Relaxed structures from a DFT study of an Al vacancy near the interface of pseudomorphic Al0.25Ga0.75N on GaN(0001)

They can include metastable forms and reference structures, such as a clean host or a free molecule. Learned potentials proposed many of the starting structures, and made any amorphous part.

A periodic cell (Al39Ga280N320, charge -2, net moment 1 μB), relaxed in HSE06:
639
Lattice="12.7344 11.0283 0 -12.7344 11.0283 0 0 0 25.7721" pbc="T T T"
N 6.368 7.351 0.639
N 0 1.841 0.715
N -4.778 4.595 0.715
N -1.59 4.595 0.715
N 1.588 4.593 0.713
N 4.776 4.586 0.718
N -6.368 7.352 0.671
N -3.186 7.354 0.716
N -0.003 7.352 0.67
N 3.177 7.357 0.716
N -11.14 10.107 0.717
N -7.962 10.105 0.716
N -4.775 10.106 0.716
N -1.596 10.107 0.716
N 1.59 10.11 0.714
N 4.768 10.113 0.716
N 7.966 10.113 0.718
N 11.144 10.11 0.717
N -9.552 12.862 0.672
N -6.368 12.863 0.717
N -3.184 12.862 0.673
N -0.002 12.869 0.716
N 3.181 12.869 0.67
N 6.367 12.871 0.713
N 9.552 12.869 0.671
N -4.776 15.613 0.724
N -1.59 15.621 0.718
N 1.589 15.623 0.716
N 4.777 15.623 0.715
N -3.176 18.386 0.724
N 0.002 18.38 0.674
N 3.184 18.382 0.716
Ga -3.184 3.671 1.333
Ga 0.001 3.677 1.346
Ga 3.183 3.671 1.331
Ga -4.781 6.435 1.335
Ga -1.587 6.436 1.334
Ga 1.588 6.436 1.33
Ga 4.786 6.439 1.309
Ga -9.552 9.189 1.349
Ga -6.368 9.184 1.336
Ga -3.184 9.189 1.348
Ga 0.001 9.184 1.332
Ga 3.184 9.19 1.341
Ga 6.366 9.178 1.308
Ga 9.55 9.192 1.347
Ga -11.139 11.95 1.334
Ga -7.965 11.949 1.335
Ga -4.772 11.949 1.336
Ga -1.597 11.949 1.335
Ga 1.596 11.949 1.332
Ga 4.77 11.948 1.33
Ga 7.963 11.95 1.331
Ga 11.137 11.951 1.334
Ga -6.369 14.703 1.347
Ga -3.184 14.697 1.337
Ga -0.001 14.704 1.348
Ga 3.183 14.698 1.334
Ga 6.367 14.703 1.346
Ga -4.787 17.468 1.313
Ga -1.588 17.464 1.337
Ga 1.587 17.464 1.337
Ga 4.78 17.463 1.336
Ga -0.001 20.213 1.336
N -3.185 3.675 3.294
N -0.002 3.676 3.302
N 3.181 3.672 3.294
N -4.778 6.434 3.295
N -1.592 6.434 3.294
N 1.587 6.433 3.293
N 4.777 6.434 3.282
N -9.551 9.189 3.304
N -6.368 9.187 3.296
N -3.185 9.19 3.303
N -0.002 9.188 3.294
N 3.181 9.191 3.3
N 6.367 9.188 3.282
N 9.552 9.192 3.304
N -11.142 11.947 3.295
N -7.962 11.947 3.295
N -4.774 11.947 3.296
N -1.594 11.947 3.295
N 1.593 11.949 3.293
N 11.14 11.949 3.295
N 4.773 11.951 3.293
N 7.96 11.951 3.293
N -6.368 14.701 3.304
N -3.182 14.7 3.297
N 0 14.704 3.304
N 3.183 14.703 3.294
N 6.366 14.706 3.302
N -4.778 17.462 3.284
N -1.588 17.461 3.297
N 1.59 17.462 3.296
N 4.777 17.463 3.296
N 0 20.216 3.296
Ga -0.001 1.837 3.928
Ga -4.775 4.595 3.929
Ga -1.593 4.596 3.928
Ga 1.592 4.596 3.926
Ga 4.774 4.599 3.92
Ga -6.368 7.352 3.934
Ga -3.184 7.351 3.93
Ga 0 7.352 3.93
Ga 3.186 7.35 3.919
Ga 6.366 7.352 3.919
Ga -11.145 10.11 3.93
Ga -7.959 10.11 3.93
Ga -4.777 10.109 3.93
Ga -1.591 10.109 3.929
Ga 1.591 10.109 3.926
Ga 4.778 10.108 3.919
Ga 7.955 10.109 3.92
Ga 11.142 10.11 3.928
Ga -9.552 12.867 3.931
Ga -6.368 12.865 3.929
Ga -3.184 12.866 3.933
Ga 0 12.865 3.929
Ga 3.183 12.866 3.93
Ga 6.366 12.865 3.926
Ga 9.549 12.866 3.931
Ga -4.776 15.626 3.922
Ga -1.593 15.623 3.93
Ga 1.592 15.623 3.93
Ga 4.774 15.623 3.929
Ga -3.187 18.379 3.922
Ga -0.001 18.38 3.933
Ga 3.183 18.379 3.931
N -0.001 1.838 5.886
N -4.776 4.596 5.887
N -1.593 4.596 5.886
N 1.59 4.595 5.885
N 4.774 4.595 5.881
N -6.368 7.352 5.89
N -3.185 7.352 5.888
N -0.002 7.352 5.887
N 3.182 7.351 5.88
N 6.366 7.352 5.88
N -11.143 10.109 5.888
N -7.96 10.108 5.888
N -4.777 10.108 5.888
N -1.593 10.109 5.887
N 1.589 10.11 5.884
N 4.775 10.11 5.88
N 7.957 10.11 5.881
N 11.143 10.11 5.886
N -9.552 12.865 5.888
N -6.368 12.864 5.887
N -3.185 12.865 5.889
N -0.001 12.866 5.887
N 3.182 12.867 5.887
N 6.366 12.867 5.885
N 9.55 12.867 5.887
N -4.776 15.623 5.882
N -1.592 15.623 5.888
N 1.591 15.624 5.888
N 4.774 15.624 5.887
N -3.184 18.38 5.882
N 0 18.38 5.89
N 3.183 18.38 5.889
Ga -3.185 3.676 6.523
Ga -0.001 3.676 6.521
Ga 3.183 3.677 6.519
Ga -4.776 6.433 6.524
Ga -1.593 6.433 6.523
Ga 1.592 6.434 6.518
Ga 4.775 6.434 6.515
Ga -9.552 9.19 6.524
Ga -6.368 9.19 6.524
Ga -3.184 9.19 6.524
Ga -0.001 9.191 6.521
Ga 3.184 9.19 6.516
Ga 6.366 9.19 6.515
Ga 9.548 9.19 6.517
Ga -11.144 11.948 6.523
Ga -7.96 11.947 6.522
Ga -4.777 11.947 6.523
Ga -1.592 11.947 6.523
Ga 1.591 11.947 6.521
Ga 4.775 11.946 6.518
Ga 7.957 11.946 6.519
Ga 11.142 11.948 6.522
Ga -6.369 14.706 6.517
Ga -3.186 14.705 6.521
Ga -0.001 14.704 6.523
Ga 3.183 14.704 6.523
Ga 6.366 14.704 6.522
Ga -4.777 17.462 6.516
Ga -1.595 17.462 6.521
Ga 1.591 17.461 6.524
Ga 4.774 17.461 6.525
Ga -0.001 20.219 6.523
N -3.185 3.677 8.477
N -0.002 3.676 8.479
N 3.182 3.676 8.473
N -4.777 6.433 8.479
N -1.594 6.433 8.477
N 1.59 6.433 8.473
N 4.774 6.433 8.47
N -9.552 9.19 8.482
N -6.369 9.19 8.48
N -3.185 9.19 8.481
N -0.002 9.191 8.476
N 3.182 9.191 8.473
N 6.366 9.191 8.47
N 9.55 9.191 8.475
N -11.144 11.947 8.478
N -7.96 11.946 8.477
N -4.777 11.946 8.478
N -1.593 11.947 8.478
N 1.59 11.948 8.476
N 4.774 11.948 8.473
N 7.958 11.948 8.473
N 11.142 11.948 8.476
N -6.368 14.704 8.475
N -3.185 14.704 8.476
N -0.001 14.704 8.48
N 3.182 14.705 8.478
N 6.366 14.705 8.479
N -4.777 17.461 8.471
N -1.593 17.461 8.476
N 1.591 17.461 8.479
N 4.774 17.461 8.48
N -0.001 20.219 8.477
Ga -0.002 1.837 9.117
Ga -4.776 4.595 9.118
Ga -1.594 4.596 9.117
Ga 1.592 4.596 9.114
Ga 4.772 4.597 9.111
Ga -6.368 7.352 9.116
Ga -3.184 7.351 9.118
Ga -0.001 7.352 9.113
Ga 3.183 7.351 9.111
Ga 6.365 7.353 9.108
Ga -11.146 10.111 9.118
Ga -7.959 10.11 9.118
Ga -4.778 10.11 9.118
Ga -1.591 10.11 9.117
Ga 1.59 10.11 9.113
Ga 4.775 10.11 9.111
Ga 7.956 10.11 9.112
Ga 11.142 10.111 9.114
Ga -9.552 12.867 9.113
Ga -6.369 12.866 9.114
Ga -3.185 12.867 9.114
Ga -0.001 12.865 9.117
Ga 3.183 12.866 9.113
Ga 6.366 12.864 9.114
Ga 9.549 12.866 9.113
Ga -4.776 15.625 9.113
Ga -1.595 15.624 9.115
Ga 1.591 15.624 9.118
Ga 4.773 15.623 9.118
Ga -3.186 18.379 9.113
Ga -0.002 18.381 9.114
Ga 3.182 18.379 9.118
N -0.001 1.836 11.071
N -4.775 4.596 11.073
N -1.595 4.597 11.072
N 1.592 4.597 11.066
N 4.771 4.596 11.063
N -3.185 7.349 11.073
N 3.181 7.35 11.062
N -6.369 7.352 11.069
N -0.002 7.353 11.063
N 6.365 7.353 11.056
N -11.146 10.111 11.072
N -7.958 10.11 11.073
N -4.779 10.11 11.073
N -1.591 10.111 11.072
N 1.586 10.112 11.065
N 4.776 10.112 11.062
N 7.955 10.112 11.063
N 11.145 10.112 11.067
N -9.552 12.866 11.064
N -6.369 12.862 11.068
N -3.185 12.866 11.066
N -0.002 12.864 11.072
N 3.181 12.867 11.063
N 6.366 12.865 11.067
N 9.55 12.867 11.064
N -4.774 15.626 11.066
N -1.595 15.625 11.07
N 1.592 15.625 11.073
N 4.771 15.624 11.073
N -3.185 18.378 11.066
N -0.001 18.381 11.066
N 3.182 18.377 11.074
Ga -3.184 3.673 11.715
Ga 0.001 3.678 11.704
Ga 3.182 3.676 11.711
Ga -4.778 6.433 11.715
Ga -1.589 6.435 11.714
Ga 1.59 6.435 11.711
Ga 4.775 6.436 11.709
Ga -9.553 9.191 11.703
Ga -6.369 9.188 11.715
Ga -3.184 9.19 11.703
Ga 0 9.188 11.713
Ga 3.182 9.191 11.695
Ga 6.365 9.188 11.709
Ga 9.548 9.192 11.695
Ga -11.142 11.95 11.714
Ga -7.963 11.95 11.713
Ga -4.776 11.949 11.713
Ga -1.595 11.949 11.714
Ga 1.593 11.948 11.714
Ga 4.772 11.948 11.712
Ga 7.959 11.948 11.712
Ga 11.139 11.949 11.713
Ga -6.37 14.705 11.695
Ga -3.186 14.703 11.711
Ga -0.003 14.704 11.703
Ga 3.182 14.701 11.715
Ga 6.366 14.702 11.704
Ga -4.782 17.465 11.711
Ga -1.593 17.463 11.711
Ga 1.587 17.463 11.715
Ga 4.776 17.461 11.715
Ga -0.003 20.217 11.714
N 0 3.678 13.647
N -9.553 9.19 13.649
N -3.186 9.19 13.648
N 3.179 9.193 13.63
N 9.552 9.193 13.634
N -6.369 14.701 13.634
N -0.004 14.705 13.649
N 6.366 14.704 13.649
N -3.184 3.643 13.671
N 3.18 3.64 13.663
N 1.558 6.45 13.662
N -4.807 6.45 13.673
N -1.563 6.452 13.671
N 4.802 6.451 13.658
N -6.369 9.155 13.673
N -0.002 9.156 13.669
N 6.365 9.158 13.658
N -11.114 11.964 13.671
N -7.991 11.964 13.67
N -4.747 11.964 13.671
N -1.624 11.965 13.672
N 1.619 11.966 13.669
N 4.743 11.969 13.663
N 7.988 11.968 13.663
N 11.112 11.966 13.67
N -3.185 14.669 13.667
N 3.181 14.67 13.672
N -4.81 17.481 13.666
N -1.563 17.478 13.667
N 1.559 17.479 13.672
N 4.804 17.478 13.673
N -0.002 20.184 13.67
Ga -0.001 1.842 14.294
Ga -4.778 4.591 14.294
Ga -1.589 4.595 14.295
Ga 1.593 4.598 14.298
Ga 4.776 4.596 14.291
Al -6.369 7.351 14.279
Ga -3.184 7.353 14.294
Al 0.002 7.352 14.28
Ga 3.182 7.358 14.292
Al 6.357 7.358 14.283
Ga -11.144 10.109 14.293
Ga -7.963 10.11 14.293
Ga -4.775 10.109 14.293
Ga -1.593 10.107 14.294
Ga 1.596 10.107 14.294
Ga 4.769 10.107 14.292
Ga 7.958 10.108 14.291
Ga 11.136 10.109 14.293
Al -9.553 12.87 14.279
Ga -6.37 12.872 14.292
Al -3.186 12.867 14.278
Ga -0.001 12.868 14.294
Al 3.184 12.864 14.28
Ga 6.365 12.862 14.298
Al 9.547 12.865 14.28
Ga -4.784 15.621 14.284
Ga -1.595 15.624 14.294
Ga 1.587 15.621 14.294
Ga 4.776 15.619 14.294
Ga -3.187 18.388 14.284
Al -0.004 18.381 14.278
Ga 3.181 18.382 14.293
N 0.001 1.876 16.246
N -4.807 4.577 16.247
N -1.56 4.58 16.246
N 1.565 4.581 16.246
N 4.809 4.562 16.22
N -6.37 7.351 16.172
N -3.187 7.387 16.247
N -0.003 7.354 16.169
N 3.172 7.4 16.22
N 6.356 7.359 16.165
N -11.113 10.09 16.246
N -7.991 10.089 16.246
N -4.748 10.09 16.247
N -1.626 10.092 16.246
N 1.614 10.097 16.244
N 4.728 10.096 16.22
N 8.004 10.097 16.22
N 11.116 10.095 16.245
N -9.553 12.863 16.168
N -6.368 12.895 16.245
N -3.187 12.866 16.171
N -0.005 12.904 16.247
N 3.18 12.869 16.169
N 6.365 12.898 16.247
N 9.552 12.871 16.169
N -4.812 15.6 16.23
N -1.568 15.609 16.248
N 1.557 15.607 16.247
N 4.803 15.605 16.247
N -3.183 18.423 16.23
N -0.003 18.381 16.17
N 3.182 18.414 16.247
Al -9.554 9.189 16.849
Al -3.185 9.19 16.849
Al 3.187 9.189 16.849
Al 9.543 9.197 16.847
Al -6.377 14.708 16.846
Ga -4.812 17.482 16.809
Ga -3.182 3.666 16.855
Al 0.007 3.682 16.851
Ga 3.194 3.676 16.867
Ga -4.784 6.435 16.853
Ga -1.58 6.44 16.855
Ga 1.599 6.447 16.869
Ga 4.775 6.438 16.904
Ga -6.37 9.181 16.852
Ga 0.002 9.181 16.855
Ga 6.362 9.189 16.904
Ga 4.767 11.935 16.869
Ga 7.965 11.939 16.867
Ga -11.135 11.954 16.854
Ga -7.971 11.953 16.852
Ga -4.772 11.952 16.854
Ga -1.602 11.952 16.853
Ga 1.6 11.951 16.855
Ga 11.133 11.956 16.854
Ga -3.196 14.7 16.855
Al -0.007 14.706 16.85
Ga 3.18 14.691 16.855
Al 6.366 14.696 16.851
Ga -1.596 17.472 16.855
Ga 1.579 17.466 16.852
Ga 4.781 17.462 16.853
Ga -0.004 20.212 16.854
N -0.002 3.678 18.741
N 4.619 6.327 18.743
N -9.552 9.185 18.74
N -3.188 9.191 18.741
N 3.175 9.196 18.735
N 9.561 9.205 18.737
N 6.38 9.381 18.743
N -6.375 14.685 18.737
N -0.006 14.707 18.742
N 6.365 14.711 18.741
N -4.535 17.321 18.712
N 3.158 3.588 18.81
N -3.175 3.658 18.81
N -4.813 6.453 18.809
N -1.573 6.461 18.81
N 1.515 6.457 18.812
N -6.369 9.149 18.809
N -0.007 9.159 18.81
N -11.118 11.948 18.809
N -7.996 11.952 18.809
N -4.747 11.959 18.811
N -1.627 11.962 18.808
N 1.614 11.972 18.81
N 4.716 12.005 18.812
N 8.021 12.016 18.81
N 11.117 11.976 18.809
N -3.179 14.646 18.81
N 3.172 14.681 18.81
N -1.542 17.482 18.81
N 1.561 17.483 18.809
N 4.806 17.48 18.809
N -0.001 20.18 18.81
Ga 0.005 1.852 19.412
Ga -4.783 4.588 19.411
Ga -1.577 4.601 19.412
Ga 1.599 4.602 19.402
Ga 4.763 4.612 19.409
Al -6.37 7.349 19.412
Ga 3.219 7.345 19.403
Ga -3.19 7.36 19.413
Al -0.008 7.356 19.414
Ga -11.141 10.099 19.415
Ga -7.968 10.1 19.414
Ga -4.771 10.103 19.414
Ga -1.597 10.103 19.413
Ga 1.611 10.1 19.411
Ga 4.799 10.085 19.403
Ga 7.938 10.112 19.408
Ga 11.132 10.117 19.414
Al -9.561 12.851 19.415
Ga -6.378 12.871 19.415
Al -3.184 12.855 19.414
Ga -0.003 12.873 19.413
Al 3.176 12.875 19.414
Ga 6.365 12.859 19.401
Al 9.559 12.885 19.415
Ga -4.806 15.565 19.445
Ga -1.595 15.622 19.415
Ga 1.577 15.623 19.414
Ga 4.78 15.615 19.411
Ga -3.15 18.435 19.445
Al 0.006 18.383 19.415
Ga 3.184 18.386 19.413
N -6.369 7.351 21.303
N -0.008 7.355 21.307
N -9.555 12.853 21.308
N -3.183 12.859 21.305
N 3.176 12.874 21.306
N 9.558 12.877 21.307
N 0.004 18.38 21.305
N 0.002 1.876 21.374
N -4.808 4.579 21.372
N -1.558 4.582 21.374
N 1.559 4.576 21.37
N 4.802 4.556 21.377
N -3.188 7.39 21.374
N 3.174 7.391 21.375
N -11.111 10.085 21.375
N -7.992 10.085 21.374
N -4.745 10.087 21.373
N -1.627 10.089 21.374
N 1.621 10.093 21.374
N 4.737 10.099 21.374
N 8.005 10.107 21.377
N 11.114 10.095 21.376
N -6.369 12.896 21.376
N -0.004 12.904 21.374
N 6.367 12.907 21.369
N -4.805 15.586 21.385
N -1.561 15.604 21.375
N 1.556 15.607 21.374
N 4.806 15.606 21.372
N -3.167 18.423 21.385
N 3.184 18.416 21.373
N 6.386 7.341 21.522
Ga 4.813 6.45 21.929
Ga 6.371 9.149 21.928
Ga -3.181 3.671 21.973
Al 0.005 3.68 21.971
Ga 3.187 3.669 21.967
Ga -4.784 6.436 21.973
Ga -1.583 6.44 21.974
Ga 1.595 6.442 21.963
Al -9.552 9.188 21.976
Ga -6.369 9.18 21.974
Al -3.184 9.189 21.975
Ga 0.004 9.181 21.971
Al 3.195 9.184 21.966
Al 9.542 9.197 21.979
Ga -11.137 11.949 21.975
Ga -1.599 11.949 21.974
Ga 1.6 11.949 21.971
Ga 4.769 11.941 21.962
Ga 7.966 11.949 21.966
Ga -7.969 11.95 21.974
Ga -4.771 11.951 21.974
Ga 11.135 11.955 21.973
Al -6.377 14.708 21.98
Ga -3.186 14.693 21.979
Al -0.003 14.704 21.975
Ga 3.181 14.695 21.973
Al 6.366 14.699 21.97
Ga -4.801 17.476 21.97
Ga -1.585 17.467 21.979
Ga 1.583 17.466 21.975
Ga 4.782 17.463 21.973
Ga -0.004 20.21 21.975
N -3.183 3.642 23.934
N 3.177 3.626 23.933
N -0.002 3.675 23.869
N 4.782 6.434 23.948
N -4.812 6.454 23.933
N -1.562 6.455 23.935
N 1.548 6.451 23.931
N -6.368 9.149 23.934
N -9.551 9.188 23.872
N -3.185 9.189 23.871
N -0.002 9.151 23.934
N 3.181 9.192 23.871
N 6.369 9.184 23.948
N 9.555 9.191 23.878
N -11.111 11.962 23.935
N -7.994 11.962 23.935
N -4.741 11.963 23.935
N -1.626 11.963 23.934
N 1.624 11.969 23.933
N 4.737 11.977 23.931
N 7.997 11.978 23.933
N 11.109 11.969 23.935
N -6.367 14.698 23.878
N -3.177 14.654 23.938
N 0.001 14.703 23.871
N 3.182 14.669 23.934
N 6.366 14.708 23.868
N -1.547 17.478 23.938
N 1.56 17.482 23.935
N 4.81 17.482 23.933
N 0.001 20.178 23.936
N -4.772 17.459 23.964
Ga -0.001 1.844 24.53
Ga -4.781 4.592 24.529
Ga -1.586 4.594 24.529
Ga 1.589 4.594 24.524
Ga 4.773 4.596 24.525
Al -6.368 7.351 24.541
Ga -3.185 7.356 24.531
Al 0.001 7.351 24.537
Ga 3.185 7.351 24.521
Al 6.367 7.352 24.459
Ga -11.14 10.105 24.532
Ga -7.964 10.106 24.532
Ga -4.772 10.106 24.532
Ga -1.594 10.104 24.53
Ga 1.601 10.104 24.526
Ga 4.777 10.108 24.52
Ga 7.956 10.111 24.525
Ga 11.135 10.107 24.531
Al -9.553 12.865 24.54
Ga -6.369 12.872 24.532
Al -3.183 12.862 24.542
Ga 0.001 12.87 24.53
Al 3.184 12.867 24.537
Ga 6.366 12.869 24.523
Al 9.55 12.869 24.538
Ga -4.776 15.618 24.536
Ga -1.589 15.62 24.532
Ga 1.586 15.621 24.531
Ga 4.78 15.62 24.529
Ga -3.18 18.382 24.536
Al 0.002 18.38 24.543
Ga 3.184 18.384 24.532
